[r2SCAN meta-GGA] HfZrIrPd (F-43m): DOS at the Fermi level = 0.76 per eV per atom
[r2SCAN meta-GGA] Sr2YAu2 (P4/mbm): Im ε_inter at ħω = 3 eV = 3.2, Im ε_inter at ħω = 5 eV = 5.7
[r2SCAN meta-GGA] Hf6In2Al (P-62m): product of resistivity and electron mean free path along the least favourable axis = 62.9 ×10⁻¹⁶ Ω m²
[r2SCAN shifted to the HSE06 gap] K3ScMo3O12 (Pca2_1): direct absorption onset at α = 1 μm⁻¹ = 5.59 eV, calculated absorption threshold measured from the band-gap energy = 0.03 eV, direct absorption onset at α = 10 μm⁻¹ = 5.74 eV, coefficient of direct absorption for 589 nm light = 0.00 per μm, theoretical maximum power conversion efficiency of a 0.5 μm thick solar cell from direct absorption = 0.0 %